Calculated properties

PBEsol predicts that Cu4CoSnSiS7 (P1) (remark: not the ground state) has a computed electronic band gap of 0.00 eV.
r2SCAN gives Zr2TaFe (P4mm) an E_f of 0.03 eV per atom.
MACE-MPA-0 (machine-learned potential) gives Si replacing C (Si_C) in ZnAuTi4C2 (P-6m2, no. 187) (substituted fraction x = 1/8) a substitution energy E_sub of 3.10 eV.
PBEsol predicts that Co replacing Ga (Co_Ga) in GaZn2AgSe4 (Pm, no. 6) (substituted fraction x = 1/4) (remark: doubtful: the moment doesn't fit the electron count, so bands are partly filled on this k-mesh) has a total magnetic moment per cell of 2.899 Bohr magnetons and a largest atomic spin magnetic moment of 2.045 Bohr magnetons.
PBEsol gives IrScY(001) surface (Pnma, no. 62) (17.1 Å slab) a WF of 3.05 eV.
HSE06 predicts that Ga2In3AsSb4(100) surface (Imm2, no. 44) (6.7 Å slab) has an E_vac − E_VBM of 4.88 eV.
r2SCAN predicts that Al5AuPtLa (Imm2, no. 44) has a N(E) within ~0.4 eV of EF of 0.282 states/eV per atom.
r2SCAN gives the (001) surface of V11Fe (Immm) (18.6 Å film) a surface formation energy of 2.80 J/m².